Calculations on Sc4AgAl3 (Pmmm) with r²SCAN (remark: metallic, and in good metals electrons carry most of the heat) yield a B/G of 2.05, a speed of longitudinal sound waves of 5.91 km/s, a transverse wave speed c_T of 3.21 km/s, a mean sound velocity v_m of 3.58 km/s, a θ_D of 396 K and a κ_L,min of 0.95 W/m·K.

With r²SCAN, we obtain for LaPd4CuIn2 (R-3m) (remark: metallic, and in good metals electrons carry most of the heat) a B/G of 6.74, a speed of longitudinal sound waves of 3.62 km/s, a transverse wave speed c_T of 1.27 km/s, a mean sound velocity v_m of 1.45 km/s, a θ_D of 161 K and a κ_L,min of 0.48 W/m·K.

With r²SCAN, we obtain for Cs2YbFe(CN)6 (Fm-3m) a B/G of 2.84, a speed of longitudinal sound waves of 4.57 km/s, a transverse wave speed c_T of 2.24 km/s, a mean sound velocity v_m of 2.51 km/s, a θ_D of 276 K and a κ_L,min of 0.69 W/m·K.

Calculations on BaCaAl4 (P-3m1) with r²SCAN (remark: metallic, and in good metals electrons carry most of the heat) yield a B/G of 1.47, a speed of longitudinal sound waves of 5.31 km/s, a transverse wave speed c_T of 3.17 km/s, a mean sound velocity v_m of 3.51 km/s, a θ_D of 365 K and a κ_L,min of 0.79 W/m·K.